First-principles data

crystal & symmetry & theory & result & expt. \\
\hline
β-HgS & F-43m & r2SCAN+rVV10 & elastic constant (C11) 70.6 GPa; elastic constant (C12) 57.3 GPa; elastic constant (C44) 20.5 GPa & C11 81.3 GPa (cubic), C12 62.2 GPa (cubic), C44 26.4 GPa (β, 300 K) \\
MgMn$_2$S$_4$ & I4$_1$/amd, No. 141 & r2SCAN meta-GGA & electrons per atom (filled shells, Mn 3d) 5.2; band centre from the valence band top (filled shells, Mn 3d) -3.23 eV; electrons per atom (filled shells, S 3p) 5.0; band centre from the valence band top (filled shells, S 3p) -3.01 eV & - \\
La3RhPd2In3 & P-62m & r2SCAN meta-GGA & states at the Fermi level per eV per atom of its element (La 5d) 0.83; states at the Fermi level per eV per atom of its element (La 4f) 0.12; states at the Fermi level per eV per atom of its element (Rh 4d) 0.48; states at the Fermi level per eV per atom of its element (Pd 4d) 0.13; states at the Fermi level per eV per atom of its element (In 5s) 0.033; states at the Fermi level per eV per atom of its element (In 5p) 0.66 & - \\
orthorhombic CsRbAsP$_2$ & Fmmm & r2SCAN+rVV10 & nearest neighbours (P–P) 2.14 Å; nearest neighbours (As–P) 2.28 Å; nearest neighbours (Rb–P) 3.50 Å; nearest neighbours (Cs–P) 3.63 Å & - \\
Ca$_2$Ge$_4$MgNi$_3$ & P-4m2, No. 115 & r2SCAN meta-GGA & electrons per atom (filled shells, Ni 3d) 8.9; band centre from the Fermi level (filled shells, Ni 3d) -1.95 eV; electrons per atom (filled shells, Ge 4s) 1.6; band centre from the Fermi level (filled shells, Ge 4s) -8.72 eV; electrons per atom (filled shells, Ge 4p) 3.4; band centre from the Fermi level (filled shells, Ge 4p) -2.88 eV & - \\
ordered Ta$_{0.5}$Nb$_{0.5}$ & Cmmm, No. 65 & r2SCAN meta-GGA & energy of formation 0.0 eV per atom & - \\
Ba$_5$Pt$_2$Sn & I4/mcm, No. 140 & r2SCAN meta-GGA & energy of formation -0.8 eV per atom & - \\
Ag6GaSb & P4/mmm & r2SCAN meta-GGA & absorption of a small sphere in water (400 to 700 nm) 19 μm²/μm³; absorption of a small sphere in water (700 to 1350 nm) 3.0 μm²/μm³ & - \\
Ca$_4$Cu$_3$Si & Pmm2, No. 25 & r2SCAN meta-GGA & permittivity at 633 nm (ε1) -4.0; permittivity at 633 nm (ε2) 9.6 & - \\
C$_2$H$_{12}$B$_2$N$_2$ & P2$_1$/c, No. 14 & r2SCAN+rVV10 & nearest neighbours (H–N) 1.02 Å; nearest neighbours (C–H) 1.09 Å; nearest neighbours (H–B) 1.22 Å & - \\
AgMoNaO$_4$ & Pnma, No. 62 & r2SCAN meta-GGA & elastic constant (C11) 74.1 GPa; elastic constant (C12) 31.9 GPa; elastic constant (C13) 32.9 GPa; elastic constant (C22) 106 GPa; elastic constant (C23) 40.8 GPa; elastic constant (C33) 70.5 GPa & - \\
Sr4As & Pm-3m & r2SCAN+rVV10 & field gradient Vzz (As) 0.00 ×10²¹ V/m² & - \\